formula  functional  remark  result
AlAs(110) (F-43m) on GeO2(110) (P4_2/mnm)  r²SCAN+rVV10  -  work of separation 0.847 J m⁻²; smallest cross-interface atomic separation 1.82 Å; interface dipole (ID) -1.55 eV
ThP(100) (Fm-3m) on BaAu2P4(011) (Fddd)  r²SCAN+rVV10  -  smallest cross-interface atomic separation 2.48 Å; interface dipole (ID) -1.67 eV
GaPO4(10-10) (P3_121)/SiO2(10-10) (P3_221) heterojunction, fit 3  r²SCAN+rVV10 with HSE06 band edges  -  VBM of the film relative to the substrate -1.06 eV; CBM of the film relative to the substrate -2.21 eV
RbN3(100) (I4/mcm) on SnO2(100) (P4_2/mnm), fit 2  r²SCAN+rVV10  -  work of separation 0.638 J m⁻²; smallest cross-interface atomic separation 2.23 Å; interface dipole (ID) -1.81 eV
Ta2Se–1L-MoSSe (S side down) interface  r²SCAN+rVV10  -  rigid work of separation 0.370 J m⁻²; monolayer–substrate separation 3.25 Å; contact work function 3.76 eV; E_vac(with sheet) − E_vac(without sheet) 0.0680 eV
MgNi on amorphous HfO2  r²SCAN  a learned potential made the glass; this method failed a lab check: effective work function on HfO₂  effective work function of the metal on the dielectric 3.42 eV
YZn(100) (Pm-3m) on InSe(0001) (R3m), fit 2  r²SCAN+rVV10  -  smallest cross-interface atomic separation 2.75 Å; interface dipole (ID) -1.86 eV
TiN(100) (Fm-3m) contact on TlBiS2(10-14) (R-3m)  r²SCAN+rVV10 with HSE06 band edges  this method failed a lab check: a barrier's change between two metals on one substrate  Schottky barrier to the valence band 0.813 eV